First-principles data

dissociation of adsorbed CHCHCHCCH into adsorbed CHCHCH and CHC on the Si-terminated NiSi$_2$(111) surface
functional: RPBE//rev-vdW-DF2
activation energy (E$_a$) relative to the adsorbed reactant state: 1.17 eV

the reaction SiCl2N(CH3)2* → N(CH3)2* + SiCl2* on Co/Si-terminated CoSi(100)
functional: optB88-vdW//rev-vdW-DF2
remark: the same calculation in rev-vdW-DF2 missed its lab check
activation energy (E$_a$) relative to the adsorbed reactant state: 0.83 eV

cyclo[C(CH$_2$CH$_3$)(O)CHCHCHCH]* → cyclo[C(CH$_2$CH$_3$)(O)CHCCHCH]* + H* on Rh(211)
functional: RPBE//rev-vdW-DF2
activation energy (E$_a$) relative to the adsorbed reactant state: 1.19 eV

the reaction CH3N(CH3)CHO* → CH3N(CH)CH3* + O* on Cu(111)
functional: RPBE//rev-vdW-DF2
remark: the reactant is unbound in this method, so this means little
activation energy (E$_a$) relative to the adsorbed reactant state: 1.95 eV

MoOCl$_2$* → MoCl$_2$* + O* on Mo(110)
functional: optB88-vdW//rev-vdW-DF2
remark: the same calculation in rev-vdW-DF2 missed its lab check; the saddle has no imaginary mode on a rigid slab
activation energy (E$_a$) relative to the adsorbed reactant state: 0.19 eV

bond scission in CH$_2$NH* yielding CH$_2$N* + H* on hexagonal MoSi$_2$(10$\bar{1}$1) terminated by Si atoms
functional: optB88-vdW//rev-vdW-DF2
remark: the same calculation in rev-vdW-DF2 missed its lab check
activation energy (E$_a$) relative to the adsorbed reactant state: 1.33 eV
E$_{TS}$ relative to the gas-phase reactant: -0.77 eV

the reaction SiF2N(CH3)2* → N(CH3)2* + SiF2* on Si-terminated C54-TiSi2(111)
functional: r2SCAN+rVV10//rev-vdW-DF2
remark: the same calculation in rev-vdW-DF2 missed its lab check
activation energy (E$_a$) relative to the adsorbed reactant state: 0.89 eV

Cl ligand detachment on Al-terminated RuAl(100) (Al(N(CH$_3$)$_2$)Cl → Al(N(CH$_3$)$_2$) + Cl, all species adsorbed)
functional: r2SCAN+rVV10//rev-vdW-DF2
remark: the same calculation in rev-vdW-DF2 missed its lab check
activation energy (E$_a$) relative to the adsorbed reactant state: 0.70 eV

CH$_3$* + CH$_2$* formation from C$_2$H$_5$* on the (210) plane of TiSi with a terminating Si layer (unit cell edges b < c < a)
functional: rev-vdW-DF2
remark: this method missed its lab check
activation energy (E$_a$) relative to the adsorbed reactant state: 1.43 eV

the reaction AlHCl* → AlCl* + H* on Al-terminated Al3Ta(110)
functional: rev-vdW-DF2
remark: this method missed its lab check; the top lies below the separated reactants or products
activation energy (E$_a$) relative to the adsorbed reactant state: 0.60 eV

P2* → 2 P* on Ir(111)
functional: RPBE//rev-vdW-DF2
activation energy (E$_a$) relative to the adsorbed reactant state: 0.07 eV

dissociation of adsorbed CH2CNHC into adsorbed CH2CNC and H on Ru(0001)
functional: rev-vdW-DF2
remark: this method missed its lab check
activation energy (E$_a$) relative to the adsorbed reactant state: 1.23 eV

the reaction (EtCp)* → cyclo[C(CHCH3)CHCHCHCH]* + H* on Al/Co-terminated CoAl(110)
functional: rev-vdW-DF2
remark: this method missed its lab check
activation energy (E$_a$) relative to the adsorbed reactant state: 0.25 eV

dissociation of adsorbed Mo(NH$_3$)F$_2$ into adsorbed Mo(NH$_3$)F and F on Mo/N-terminated β-Mo$_2$N(001)
functional: RPBE//rev-vdW-DF2
activation energy (E$_a$) relative to the adsorbed reactant state: 0.85 eV

Ta(CH$_3$O)$_3$(NH)* → Ta(CH$_3$O)$_2$(NH)* + CH$_3$O* on TaN(10$\bar{1}$1) (ε phase, N-term.)
functional: r2SCAN+rVV10//rev-vdW-DF2
remark: the same calculation in rev-vdW-DF2 missed its lab check
activation energy (E$_a$) relative to the adsorbed reactant state: 0.62 eV

dissociation of adsorbed SiH$_2$F$_2$ into adsorbed SiH$_2$F and adsorbed F on the Ru/Si-terminated (110) surface of CsCl-type RuSi
functional: rev-vdW-DF2
remark: this method missed its lab check; it probably has a faster way to split
activation energy (E$_a$) relative to the adsorbed reactant state: 1.21 eV
E$_{TS}$ relative to the gas-phase reactant: -0.40 eV

reaction CH3CH* → CH2CH* + H* on Si-terminated ZrSi2(021) (axes c < a < b)
functional: optB88-vdW//rev-vdW-DF2
remark: the same calculation in rev-vdW-DF2 missed its lab check
activation energy (E$_a$) relative to the adsorbed reactant state: 0.55 eV

CH$_2$OH* fragmentation step giving CH$_2$* + OH* on an Co(0001) slab
functional: RPBE//rev-vdW-DF2
activation energy (E$_a$) relative to the adsorbed reactant state: 0.58 eV

dissociation of adsorbed AlH$_2$(CH$_3$) into adsorbed AlH(CH$_3$) and H on the Al/Sc-terminated Al$_3$Sc(111) surface
functional: RPBE//rev-vdW-DF2
remark: the top lies below the separated reactants or products
activation energy (E$_a$) relative to the adsorbed reactant state: -0.01 eV
E$_{TS}$ relative to the gas-phase reactant: -1.42 eV

dissociation of adsorbed CH$_3$CH$_2$CH$_2$CH$_3$ into adsorbed CH$_3$CH$_2$CH$_2$CH$_2$ and H on the Al/Ni-terminated NiAl(110) surface
functional: RPBE//rev-vdW-DF2
remark: the reactant is unbound in this method, so this means little
activation energy (E$_a$) relative to the adsorbed reactant state: 1.67 eV

the reaction SiCl2OC(CH3)(CHC(CH3)(O))* → acac* + SiCl2* on Si-terminated IrSi(011) (axes b < a < c), acac: acetylacetonate
functional: optB88-vdW//rev-vdW-DF2
remark: the same calculation in rev-vdW-DF2 missed its lab check
activation energy (E$_a$) relative to the adsorbed reactant state: 0.89 eV

cyclo[CH$_2$CH$_2$CH$_2$CHCH]* ⟶ cyclo[CH$_2$CH$_2$CHCHCH]* + H* on Mo$_5$Si$_3$(110) with Si termination
functional: optB88-vdW//rev-vdW-DF2
remark: the same calculation in rev-vdW-DF2 missed its lab check
activation energy (E$_a$) relative to the adsorbed reactant state: 0.99 eV
E$_{TS}$ relative to the gas-phase reactant: -0.56 eV

reaction Ti(N(CH3)2)* → Ti* + N(CH3)2* on Al-terminated γ-TiAl(110)
functional: optB88-vdW//rev-vdW-DF2
remark: the same calculation in rev-vdW-DF2 missed its lab check
activation energy (E$_a$) relative to the adsorbed reactant state: 1.03 eV

CH$_3$CO* → CH$_3$C* + O* on Pt(111)
functional: r2SCAN+rVV10//rev-vdW-DF2
remark: the same calculation in rev-vdW-DF2 missed its lab check
activation energy (E$_a$) relative to the adsorbed reactant state: 2.06 eV